## Sr3Pd3Ga2Sn (space group Ima2, no. 46)
hybrid DFT (HSE06) results
remark: doubtful: it includes the strain energy of another functional's geometry
energy relative to the ordered Amm2 structure: 4.034 meV per atom